1. NbIrCuGa (#216): r²SCAN shifted to the HSE06 gap α_direct at λ = 589 nm 44 per μm, ideal solar conversion efficiency of a 0.5 micron thick PV cell without phonon-assisted absorption 11.1 %
2. K4LiPu3O12 (#229): r²SCAN shifted to the HSE06 gap α_direct at λ = 589 nm 0.00 per μm, ideal solar conversion efficiency of a 0.5 micron thick PV cell without phonon-assisted absorption 9.2 %
3. Hg2Mn2SF6 (Fd-3m): r²SCAN+U shifted to the HSE06 gap α_direct at λ = 589 nm 0.14 per μm, ideal solar conversion efficiency of a 0.5 micron thick PV cell without phonon-assisted absorption 4.5 %
4. VIrGe (#216): r²SCAN shifted to the HSE06 gap α_direct at λ = 589 nm 83 per μm, ideal solar conversion efficiency of a 0.5 micron thick PV cell without phonon-assisted absorption 14.9 %
5. Ce3Au3Bi4 (#220): r²SCAN+rVV10 shifted to the HSE06 gap α_direct at λ = 589 nm 75 per μm, ideal solar conversion efficiency of a 0.5 micron thick PV cell without phonon-assisted absorption 25.9 %
6. spinel CuFeCr4S8: r²SCAN shifted to the HSE06 gap α_direct at λ = 589 nm 40 per μm, ideal solar conversion efficiency of a 0.5 micron thick PV cell without phonon-assisted absorption 20.1 %
7. half-Heusler HfRhBi: r²SCAN shifted to the HSE06 gap + spin-orbit coupling α_direct at λ = 589 nm 16 per μm, ideal solar conversion efficiency of a 0.5 micron thick PV cell without phonon-assisted absorption 23.8 %
8. Ga7AlAs8 (F-43m): r²SCAN shifted to the HSE06 gap α_direct at λ = 589 nm 3.7 per μm, ideal solar conversion efficiency of a 0.5 micron thick PV cell without phonon-assisted absorption 29.5 %
9. EuSc2O4 (#227): r²SCAN shifted to the HSE06 gap α_direct at λ = 589 nm 6.7 per μm, ideal solar conversion efficiency of a 0.5 micron thick PV cell without phonon-assisted absorption 23.7 %
10. K4NaPu3O12 (Im-3m): r²SCAN shifted to the HSE06 gap α_direct at λ = 589 nm 0.00 per μm, ideal solar conversion efficiency of a 0.5 micron thick PV cell without phonon-assisted absorption 9.1 %
11. NbVF6 (Fm-3m): r²SCAN+U shifted to the HSE06 gap α_direct at λ = 589 nm 0.00 per μm, ideal solar conversion efficiency of a 0.5 micron thick PV cell without phonon-assisted absorption 5.5 %
12. BaSrAuSb (#216): r²SCAN+rVV10 shifted to the HSE06 gap α_direct at λ = 589 nm 40 per μm, ideal solar conversion efficiency of a 0.5 micron thick PV cell without phonon-assisted absorption 19.6 %